Simulation summary

## ZnBe2Te3 (Cc, monoclinic), at 300 K
r²SCAN results
lattice thermal conductivity (kL): 17 W/mK
lattice contribution to thermal conductivity in the isotopically pure limit: 19 W/mK
lattice thermal conductivity at a grain size of 100 nm: 6.7 W/mK
thermal diffusivity due to phonons: 12 mm²/s
CV per unit volume: 1.49 MJ/(m³ K)
specific-heat-weighted anharmonic phonon linewidth in percent of frequency: 0.52

## Ga3BN4 (Cm, monoclinic), conduction electrons
r2SCAN+SOC results
S (300 K, doping 1e+18 cm⁻³): -328 μV/K
S (300 K, doping 1e+19 cm⁻³): -147 μV/K
S (300 K, doping 1e+20 cm⁻³): -41 μV/K

## Pd2Sc2O7 (Fd-3m, cubic)
r²SCAN results
strongest infrared line wavenumber: 669 cm^-1
integrated molar absorption coefficient of the strongest IR band: 3031 km/mol
total IR intensity: 8149 km/mol
maximum polar LO phonon wavenumber: 719 cm^-1

## tetragonal argentic oxide, conduction electrons
HSE06+SOC results
peak τ-scaled power factor σS²/τ at room temperature: 17 ×10¹⁰ W/(m K² s)
peak τ-scaled power factor σS²/τ at 600 K: 36 ×10¹⁰ W/(m K² s)
peak τ-scaled power factor σS²/τ at 900 K: 49 ×10¹⁰ W/(m K² s)

## Ag2SnTe2Se (Cmc21, orthorhombic), conduction electrons
HSE06+SOC results
S (900 K, doping 1e+18 cm⁻³): -194 μV/K
S (900 K, doping 1e+19 cm⁻³): -184 μV/K
S (900 K, doping 1e+20 cm⁻³): -116 μV/K

## hexagonal GST147
r2SCAN+rVV10 results
vibrational Helmholtz energy A_vib at 50 K: 15 meV/atom
vibrational Helmholtz energy A_vib at 100 K: 7 meV/atom
vibrational Helmholtz energy A_vib at 200 K: -25 meV/atom
vibrational Helmholtz energy A_vib at 298 K: -69 meV/atom
vibrational Helmholtz energy A_vib at 600 K: -248 meV/atom
vibrational Helmholtz energy A_vib at 1000 K: -546 meV/atom

## ZnInGaTe4 (I-4, tetragonal)
r2SCAN+SOC results
intrinsic Seebeck coefficient at 600 K with DOS scattering: -152 μV/K
intrinsic Seebeck coefficient at 900 K with DOS scattering: -166 μV/K

## InSbSe (Cm, monoclinic), at 600 K
r2SCAN+rVV10 results
frequency below which phonons contribute 50% of κL: 30 cm^-1
frequency below which phonons contribute 90% of κL: 69 cm^-1

## Ca3GaN3 (P63/m, hexagonal)
r²SCAN results
heat of formation: -0.96 eV per atom

## Rb3PbCl5 (Pnma, orthorhombic)
r2SCAN and r2SCAN+rVV10 results
static dielectric constant: 8.4

## MgMn2Se3 (Immm, orthorhombic)
r²SCAN results
remark: without LO-TO splitting
top zone-centre optical mode: 224 cm^-1

## SnV4S8 (F-43m, cubic)
r2SCAN+U and PBEsol+U results
remark: signs depend on the cell's orientation
piezoelectric constant e14: 0.05 C m⁻²
piezoelectric constant e16: 0.05 C m⁻²
piezoelectric constant e21: 0.12 C m⁻²
piezoelectric constant e22: -0.03 C m⁻²
piezoelectric constant e23: -0.05 C m⁻²
piezoelectric constant e25: 0.06 C m⁻²